Computed values

bare Ru(0001) against SiOCH (modelled by methylated amorphous SiO$_2$ with 2.8 Si-CH$_3$ and 1.4 OH per nm²), initial uptake of (2,4-dimethylpentadienyl)(ethylcyclopentadienyl)ruthenium with no inhibitor, precursor at 10 Pa
functional: transition-state theory on optB88-vdW//r²SCAN+rVV10 (no better than guessing on published processes)
remark: r2SCAN+rVV10 missed its lab check on sticking probabilities; first steps on ideal surfaces, not a film's selectivity; one patch of a glass that a learned potential made; the slab may have a lower form; this approach missed its lab check on selectivity; uptake on Ru(0001) may be too high; uptake on SiOCH may be too low
log10 of the uptake rate on Ru(0001) over that on SiOCH (250 °C): 7.7
log10 of the uptake rate on Ru(0001) over that on SiOCH (350 °C): 6.8